DFT results

La2TaIr3Si4 [P-4m2], Nb substituting for Ta, 1 in 4; DFT (PBEsol); substitution energy -0.1 eV
Al6P5As [C222, no. 21], Hg replacing Al (Hg_Al) (next to 1 As and 3 P), 1 in every 24 substituted; MACE-MPA-0 (machine-learned potential); substitution energy 1.8 eV
ordered CdS0.5Se0.5 [Pmm2, no. 25], Ga replacing Cd (Ga_Cd) (site 5 of 6), 1 in every 16 substituted; r2SCAN+SOC (remark: doubtful: it includes the strain energy of another functional's geometry); substitution energy 1.0 eV
WMo2Se2Te4 [P-6m2, no. 187], Sb replacing W (Sb_W), 1 in every 4 substituted; rVV10; substitution energy 2.6 eV
Tl3TiOF5 [P1, no. 1], Zr replacing Ti (Zr_Ti), 1 in every 4 substituted; r2SCAN meta-GGA; substitution energy -0.9 eV
TiPt2Se3Te3 [P3m1, no. 156], Bi replacing Te (Bi_Te) (site 3 of 3), 1 in every 12 substituted; SevenNet-l3i5 (machine-learned potential) (remark: doubtful: it includes the strain energy of another functional's geometry); substitution energy 0.0 eV
U-Ga compound UGa3 [Pm-3m, no. 221], Pb replacing Ga (Pb_Ga), 1 in every 24 substituted; HSE06 hybrid DFT; substitution energy 0.8 eV
NbRuNiAl [I-4m2], Co substituting for Ru, 1 in 8; HSE06 hybrid DFT (remark: doubtful: it includes the strain energy of another functional's geometry); substitution energy 0.7 eV
HfSn3S2Se6 [Pm, no. 6], As replacing S (As_S) (next to 1 Hf and 2 Sn), 1 in every 4 substituted; HSE06+D3(BJ) (remark: doubtful: it includes the strain energy of another functional's geometry); substitution energy 2.3 eV
Hf2Si (hafnium silicide) [I4/mcm, no. 140], Nb replacing Hf (Nb_Hf), 1 in every 16 substituted; MS1 (remark: doubtful: it includes the strain energy of another functional's geometry); substitution energy 0.1 eV
Zr2ZnSi [C2], Nb substituting for Zr (next to 3 Si and 4 Zn), 1 in 14; SOGGA (remark: doubtful: it includes the strain energy of another functional's geometry); substitution energy 0.7 eV
β-ZnP2 [P21/c], Pb substituting for Zn (site 1 of 2), 1 in 16; HSE06 hybrid DFT; substitution energy 3.1 eV
L12 Fe3Pt [Pm-3m], Bi substituting for Fe, 1 in 24; r2SCAN meta-GGA (remark: doubtful); substitution energy 1.5 eV
NbS (niobium sulfide) [P3m1, no. 156], Ga replacing Nb (Ga_Nb), 1 in every 18 substituted; MS-B86bl (remark: doubtful: it includes the strain energy of another functional's geometry); substitution energy 2.1 eV
Ruddlesden-Popper Ba2SnO4 [I4/mmm, no. 139], Au replacing Sn (Au_Sn), 1 in every 5 substituted; DFT (PBEsol); substitution energy 5.8 eV
WMn2Si (tungsten manganese silicide) [P4/mmm, no. 123], Ge replacing Si (Ge_Si), 1 in every 8 substituted; MS-B86bl; substitution energy 0.8 eV